First-principles data

Q: What does LAK on r2SCAN geometries give for an O atom (bonded to 3 In and 1 Ga; 2.75 Å from the defect) at an O vacancy (charge 0; the missing O was bonded to 1 In and 2 Ga; nearest metals In at 1.8 Å, Ga at 1.8 Å, Ga at 2.7 Å, Ga at 3.0 Å and In at 3.6 Å) in amorphous indium gallium oxide with an atomic In:Ga ratio of 2:1 (remark: such values missed their lab check; a learned potential made the glass; the structure isn't a minimum in HSE06; it may ionize in a larger cell)?
A: The quadrupole coupling C_Q of ¹⁷O is -2.41 MHz.

Q: What does HSE06 on r2SCAN geometries give for an O atom (bonded to 2 In and 2 Zn; to 2 In and 1 Zn without the defect; 2.78 Å from the defect) at interstitial H (charge -1; as a hydroxyl; nearest metals Zn at 2.2 Å, In at 2.4 Å, In at 2.6 Å, Zn at 2.7 Å and Zn at 2.8 Å) in amorphous In-Ga-Zn oxide (In:Ga:Zn = 2:1:3) (remark: such values missed their lab check; a learned potential made the glass; it may ionize in a larger cell; metals trap two of the electrons, and in HSE06 such forms are almost never as stable as charge +1)?
A: The quadrupole coupling C_Q of ¹⁷O is 3.38 MHz.

Q: What does HSE06 on r2SCAN geometries give for an O atom (bonded to 1 In and 2 Ga; 3.72 Å from the defect) at interstitial H (charge -1; as H on metal; nearest metals Ga at 1.6 Å, Ga at 1.8 Å, Ga at 2.9 Å, Ga at 3.1 Å and In at 3.2 Å) in amorphous indium gallium oxide with an atomic In:Ga ratio of 1:2 (remark: such values missed their lab check; a learned potential made the glass; usually not the lowest form at this charge; includes a lasting rearrangement of the glass)?
A: The quadrupole coupling C_Q of ¹⁷O is 4.38 MHz.

Task: estimate the HSE06 on r2SCAN geometries result for an O atom (bonded to 1 In and 3 Zn; 3.86 Å from the defect) at interstitial H (charge -1; as H on metal; nearest metals In at 1.8 Å, Zn at 1.9 Å, Zn at 2.1 Å, In at 2.9 Å and In at 2.9 Å) in amorphous In-Zn oxide (In:Zn = 1:2) (remark: such values missed their lab check; a learned potential made the glass; usually not the lowest form at this charge).
Answer: quadrupole coupling C_Q of ¹⁷O -3.18 MHz

Task: estimate the LAK on r2SCAN geometries result for an O atom (bonded to 1 Ga and 2 Zn; 2.82 Å from the defect) at an O vacancy with one H 2.3 Å away (charge -1; as H on metal; the missing O was bonded to 2 Ga and 1 Zn; the metals nearest to the vacant site are Ga at 1.6 Å, Ga at 1.8 Å, Zn at 2.5 Å, Zn at 2.9 Å and Zn at 3.3 Å) in amorphous gallium zinc oxide with an atomic Ga:Zn ratio of 1:5 (remark: such values missed their lab check; a learned potential made the glass; metals trap two of the electrons, and in HSE06 such forms are almost never as stable as charge +1).
Answer: quadrupole coupling C_Q of ¹⁷O 4.37 MHz

Task: estimate the LAK on r2SCAN geometries result for an O atom (bonded to 1 In and 3 Zn; 4.00 Å from the defect) at interstitial H (charge +1; as a hydroxyl; nearest metals Zn at 2.2 Å, Zn at 2.3 Å, Zn at 2.5 Å, Zn at 2.8 Å and Zn at 2.9 Å) in amorphous indium zinc oxide with an atomic In:Zn ratio of 1:5 (remark: such values missed their lab check; a learned potential made the glass).
Answer: quadrupole coupling C_Q of ¹⁷O 3.16 MHz

Task: estimate the LAK on r2SCAN geometries result for an O atom (bonded to 1 In and 2 Ga; 3.66 Å from the defect) at interstitial H (charge +1; as a hydroxyl; nearest metals Ga at 2.3 Å, Ga at 2.5 Å, Ga at 2.7 Å, In at 2.9 Å and In at 3.1 Å) in amorphous indium gallium oxide with an atomic In:Ga ratio of 1:5 (remark: such values missed their lab check; a learned potential made the glass).
Answer: quadrupole coupling C_Q of ¹⁷O 4.62 MHz

Task: estimate the LAK on r2SCAN geometries result for an O atom (bonded to 3 Ga; 3.17 Å from the defect) at an O vacancy (charge 0; the missing O was bonded to 2 Ga and 1 Zn; nearest metals Ga at 1.5 Å, Ga at 1.7 Å, Zn at 2.6 Å, Zn at 3.2 Å and Ga at 3.6 Å) in amorphous gallium zinc oxide with an atomic Ga:Zn ratio of 2:1 (remark: such values missed their lab check; a learned potential made the glass; the sign means little, as η is near 1).
Answer: quadrupole coupling C_Q of ¹⁷O -5.08 MHz

Task: estimate the LAK on r2SCAN geometries result for an O atom (neighbours Zn at 2.01 Å (which has 4 O), In at 2.11 Å (5 O), In at 2.11 Å (6 O); 2.48 Å from the defect) at an O vacancy with one H 3.8 Å away (charge -1; as H on metal; the missing O was bonded to 3 In and 1 Zn; the metals nearest to the vacant site are Zn at 1.8 Å, In at 1.8 Å, In at 2.2 Å, Zn at 2.9 Å and In at 3.2 Å) in amorphous In-Zn oxide (In:Zn = 2:1) (remark: such values missed their lab check; a learned potential made the glass; it may ionize in a larger cell; metals trap two of the electrons, and in HSE06 such forms are almost never as stable as charge +1; the sign means little, as η is near 1).
Answer: quadrupole coupling C_Q of ¹⁷O -3.60 MHz and field-gradient asymmetry η 0.93

Q: What does LAK on r2SCAN geometries give for an O atom (neighbours Zn at 1.88 Å (which has 4 O), Zn at 2.02 Å (4 O), Zn at 2.03 Å (4 O), In at 2.31 Å (4 O); 2.54 Å from the defect) at an O vacancy holding one H (charge -1; as H on metal; the missing O was bonded to 2 In, 1 Ga and 1 Zn; nearest metals In at 1.8 Å, Zn at 1.9 Å, Ga at 2.3 Å, In at 2.6 Å and Zn at 3.0 Å) in amorphous-phase InGaZnO₄ (remark: such values missed their lab check; a learned potential made the glass; it may ionize in a larger cell; metals trap two of the electrons, and in HSE06 such forms are almost never as stable as charge +1)?
A: The quadrupole coupling C_Q of ¹⁷O is 2.81 MHz and the field-gradient asymmetry η is 0.84.

Task: estimate the r2SCAN with semicore states result for an O atom (bonded to 4 Zn at 1.94 to 2.08 Å) in amorphous gallium zinc oxide with an atomic Ga:Zn ratio of 1:2 (defect-free, melt-quenched sample 3) (remark: such values missed their lab check; a learned potential made the glass).
Answer: quadrupole coupling C_Q of ¹⁷O 2.47 MHz

Q: What does LAK on r2SCAN geometries give for an O atom (bonded to 2 Ga and 1 Zn; 2.11 Å from the defect) at an O vacancy (charge +2; the missing O was bonded to 1 Ga and 3 Zn; nearest metals Ga at 2.1 Å, Zn at 2.7 Å, Zn at 2.8 Å, Zn at 2.9 Å and Ga at 3.2 Å) in amorphous gallium zinc oxide with an atomic Ga:Zn ratio of 1:1 (remark: such values missed their lab check; a learned potential made the glass; includes a lasting rearrangement of the glass)?
A: The quadrupole coupling C_Q of ¹⁷O is 4.39 MHz.

Q: What does LAK on r2SCAN geometries give for an O atom (bonded to 2 Ga and 1 Zn; 2.56 Å from the defect) at an O vacancy holding one H (charge -1; as H on metal; the missing O was bonded to 3 Ga; nearest metals Ga at 1.9 Å, Ga at 2.0 Å, Ga at 2.5 Å, Ga at 2.9 Å and Zn at 3.0 Å) in amorphous gallium zinc oxide with an atomic Ga:Zn ratio of 5:1 (remark: such values missed their lab check; a learned potential made the glass; metals trap two of the electrons; includes a lasting rearrangement of the glass)?
A: The quadrupole coupling C_Q of ¹⁷O is 3.46 MHz.

Task: estimate the LAK on r2SCAN geometries result for an O atom (bonded to 3 In; 3.25 Å from the defect) at an O vacancy (charge 0; the missing O was bonded to 2 In and 2 Ga; nearest metals In at 1.9 Å, Ga at 1.9 Å, Ga at 2.4 Å, In at 2.4 Å and In at 3.6 Å) in amorphous In-Ga-Zn oxide (In:Ga:Zn = 2:3:1) (remark: such values missed their lab check; a learned potential made the glass).
Answer: quadrupole coupling C_Q of ¹⁷O 5.05 MHz

Q: What does DFT-r2SCAN give for an O atom (bonded to 3 Ga; 3.66 Å from the defect) at an O vacancy holding one H (charge +1; as H on metal; the missing O was bonded to 3 Ga; nearest metals Ga at 1.9 Å, Ga at 2.2 Å, Ga at 2.2 Å, Ga at 3.2 Å and Ga at 3.4 Å) in amorphous Ga2O3 (remark: such values missed their lab check; a learned potential made the glass)?
A: The quadrupole coupling C_Q of ¹⁷O is 5.96 MHz and the field-gradient asymmetry η is 0.72.

Task: estimate the HSE06 on r2SCAN geometries result for an O atom (bonded to 3 Ga; to 1 In and 2 Ga without the defect; 2.65 Å from the defect) at interstitial H (charge -1; as H on metal; nearest metals In at 1.7 Å, Ga at 2.7 Å, In at 2.8 Å, Ga at 2.8 Å and Ga at 3.4 Å) in amorphous In-Ga oxide (In:Ga = 1:1) (remark: such values missed their lab check; a learned potential made the glass; usually not the lowest form at this charge; the sign means little, as η is near 1).
Answer: quadrupole coupling C_Q of ¹⁷O 4.70 MHz

Q: What does HSE06 on r2SCAN geometries give for an O atom (bonded to 4 In; 3.22 Å from the defect) at an O vacancy with one H 2.6 Å away (charge -1; as H on metal; the missing O was bonded to 1 In, 1 Ga and 2 Zn; the metals nearest to the vacant site are Ga at 1.6 Å, In at 1.7 Å, Zn at 2.2 Å, Zn at 2.3 Å and Zn at 3.6 Å) in amorphous In-Ga-Zn oxide (In:Ga:Zn = 2:1:1) (remark: such values missed their lab check; a learned potential made the glass; metals trap two of the electrons, and in HSE06 such forms are almost never as stable as charge +1)?
A: The quadrupole coupling C_Q of ¹⁷O is 2.13 MHz.

Q: What does LAK on r2SCAN geometries give for an O atom (bonded to 1 In and 2 Ga; 3.45 Å from the defect) at an O vacancy (charge +2; the missing O was bonded to 3 In and 1 Ga; nearest metals In at 2.3 Å, In at 2.4 Å, Ga at 2.4 Å, In at 2.5 Å and Ga at 3.7 Å) in amorphous In-Ga-Zn oxide (In:Ga:Zn = 3:2:1) (remark: such values missed their lab check; a learned potential made the glass; the sign means little, as η is near 1)?
A: The quadrupole coupling C_Q of ¹⁷O is 3.62 MHz.

Task: estimate the DFT-r2SCAN result for an O atom (bonded to 3 In; 2.46 Å from the defect) at interstitial H (charge -1; as a hydroxyl; nearest metals In at 2.5 Å, In at 2.5 Å, In at 2.8 Å, In at 3.0 Å and In at 3.3 Å) in amorphous indium gallium oxide with an atomic In:Ga ratio of 3:1 (remark: such values missed their lab check; a learned potential made the glass; it may ionize in a larger cell; metals trap two of the electrons, and in HSE06 such forms are almost never as stable as charge +1; includes a lasting rearrangement of the glass).
Answer: quadrupole coupling C_Q of ¹⁷O 5.96 MHz and field-gradient asymmetry η 0.01

Q: What does HSE06 on r2SCAN geometries give for an O atom (bonded to 4 In; 3.84 Å from the defect) at an O vacancy (charge 0; the missing O was bonded to 2 In and 2 Zn; nearest metals In at 1.6 Å, In at 1.8 Å, Zn at 2.3 Å, Zn at 2.5 Å and Zn at 3.2 Å) in amorphous InGaZnO_x (In/Ga/Zn molar ratio 3/1/1) (remark: such values missed their lab check; a learned potential made the glass; includes a lasting rearrangement of the glass)?
A: The quadrupole coupling C_Q of ¹⁷O is 4.49 MHz.

Q: What does LAK on r2SCAN geometries give for an O atom (bonded to 3 In and 2 Zn; to 3 In and 1 Zn without the defect; 3.11 Å from the defect) at interstitial H (charge -1; as H on metal; nearest metals Zn at 1.7 Å, Zn at 1.7 Å, Zn at 2.1 Å, In at 3.4 Å and Zn at 3.5 Å) in amorphous In-Zn oxide (In:Zn = 1:1) (remark: such values missed their lab check; a learned potential made the glass; usually not the lowest form at this charge; includes a lasting rearrangement of the glass)?
A: The quadrupole coupling C_Q of ¹⁷O is 1.90 MHz.

Q: What does HSE06 on r2SCAN geometries give for an O atom (bonded to 1 In, 2 Ga and 1 Zn; 2.67 Å from the defect) at interstitial H (charge -1; as H on metal; nearest metals Ga at 1.6 Å, Zn at 2.1 Å, In at 2.8 Å, Zn at 3.0 Å and Zn at 3.2 Å) in amorphous InGaZnO_x (In/Ga/Zn molar ratio 1/2/1) (remark: such values missed their lab check; a learned potential made the glass; usually not the lowest form at this charge)?
A: The quadrupole coupling C_Q of ¹⁷O is 3.27 MHz.

Task: estimate the LAK on r2SCAN geometries result for an O atom (neighbours Ga at 1.84 Å (which has 4 O), Zn at 1.97 Å (3 O), In at 2.08 Å (4 O); 2.7 Å from the defect) at an O vacancy holding one H (charge +1; as H on metal; the missing O was bonded to 2 In and 1 Zn; nearest metals In at 2.0 Å, Zn at 2.1 Å, In at 2.1 Å, Zn at 2.9 Å and Ga at 3.6 Å) in amorphous InGaZnO_x (In/Ga/Zn molar ratio 2/1/2) (remark: such values missed their lab check; a learned potential made the glass).
Answer: quadrupole coupling C_Q of ¹⁷O 4.68 MHz and field-gradient asymmetry η 0.68

Task: estimate the LAK on r2SCAN geometries result for an O atom (bonded to 2 In and 2 Zn; 3.44 Å from the defect) at an O vacancy with one H 2.4 Å away (charge -1; as H on metal; the missing O was bonded to 1 In and 2 Zn; the metals nearest to the vacant site are Zn at 1.5 Å, Zn at 1.6 Å, In at 2.4 Å, Zn at 2.8 Å and Zn at 2.9 Å) in amorphous In-Ga-Zn oxide (In:Ga:Zn = 5:1:6) (remark: such values missed their lab check; a learned potential made the glass; it may ionize in a larger cell; metals trap two of the electrons, and in HSE06 such forms are almost never as stable as charge +1).
Answer: quadrupole coupling C_Q of ¹⁷O 1.23 MHz